Formula & Space group & System & Method & Remark & Result & measured \\
\hline
CuIr(11-20) surface & #187 & 6.6 Å film & GGA-PBEsol & - & average nearest-neighbor distance 2.532 Å; distance between the top and bottom atomic planes of the slab 5.057 Å; shortest interatomic distance d_min 2.521 Å & - \\
Bi2Ba2O2Se3 & #12 & - & GGA-PBEsol & - & frequency of the lowest Γ-point optical mode (negative values denote imaginary frequencies) 50.28 1/cm & - \\
HfTiO4 & P2/c & - & PET-OMat-S (machine-learned potential) & - & atomic volume 13 Å^3/atom & - \\
4H-tin disulfide & - & freestanding sheet, 1 layer & DFT-LDA & - & CBM depth below vacuum 5.5 eV & SnS2 (P-3m1): electron affinity 4.16 eV (single crystal, 300 K, slight surface contamination, possible band bending, XPS and IPES) \\
SnPb2Se3(100) surface & #71 & 10.7 Å film & GGA-PBEsol & - & surface energy per unit area 0.5 J m⁻² & - \\
zinc tin arsenide(11-20) surface & #156 & 4.2 Å film & GGA-PBE & - & surface energy per unit area 0.4 J m⁻² & - \\
Pt2SnS6 & #12 & freestanding sheet, 2 layers & rev-vdW-DF2 & - & ionization potential (IP) 6.3 eV & - \\
herzenbergite (tin monosulfide) & - & (010) face, 6.0 Å film & PET-OMAD-S (machine-learned potential) & - & surface energy per unit area 0.5 J m⁻² & - \\
Pt6GeSi5 & #6 & - & GGA-PBE & - & ρ 12.68 g/cm³; average nearest-neighbor distance 2.457 Å; lattice constant a 6.091 Å; lattice constant b 3.483 Å; c-axis lattice parameter 8.544 Å; angle between the a and c axes of the conventional cell 91.25 deg & - \\
NiAl3 & #221 & - & MACE-MPA-0 (machine-learned potential) & - & atomic volume 14 Å^3/atom & - \\
ZrSSe & #156 & - & PET-MAD-S 1.6+D3(BJ) (machine-learned potential) & - & atomic volume 24 Å^3/atom & - \\
PtPdSrAs2(110) surface & #129 & 6.6 Å film & GGA-PBE & - & average DOS within approximately ±0.2 eV of the Fermi level 0.665 states/eV per atom & - \\
KO3Cl phase II(11-20) surface & #160 & 11.4 Å film & LAK & doubtful: it includes the strain energy of another functional's geometry & surface energy per unit area 0.2 J m⁻² & - \\
tin dioxide(0001) surface & #154 & 8.3 Å film & HSE & - & calculated band gap Eg 3.3 eV & bulk SnO2 (tetragonal, P42/mnm): band gap 3.54 eV (300 K) \\
PtSnSSe3 & #6 & freestanding sheet, 1 layer & PBE+D3(BJ) & doubtful & CBM depth below vacuum 4.6 eV & - \\
aluminum arsenide & - & - & vdW-DF-C09 & - & highest zone-center phonon frequency of the computed cell 385.1 1/cm & - \\
PbSi5C6 & P3m1 & Ga substituting for Si (site 1 of 5), 1 in 15 & GGA-PBEsol & - & lattice constant a 3.183 Å; c-axis lattice parameter 15.88 Å; relative change in volume per atom 0.798 % & - \\
GaBNSb & P3m1 & - & GGA-PBE & - & calculated band gap Eg 0.0 eV & - \\
Zr2CSn MAX phase & P63/mmc & (11-20) surface, 5.0 Å film & GGA-PBEsol & - & average DOS within approximately ±0.2 eV of the Fermi level 0.621 states/eV per atom & - \\
zirconium titanate(100) surface & #5 & 7.3 Å film & GGA-PBE & - & CBM depth below vacuum 4.5 eV & - \\
ThCr2Si2-type Co2BaAs2(101) surface & #139 & 7.6 Å film & GGA-PBE & - & work function Φ 3.7 eV & - \\
strontium fluoride(001) surface & #62 & 7.4 Å film & GGA-PBEsol & - & CBM depth below vacuum 1.1 eV & - \\
monoclinic YLiO2 & - & - & SevenNet-0 (machine-learned potential) & - & ΔHf -2.9 eV per atom & - \\
AlInN2 & #156 & neutral V_{Al} center, 36-atom cell & r²SCAN & - & net spin magnetization integrated over the cell 3.001 μB; maximum local spin moment 0.492 μB & - \\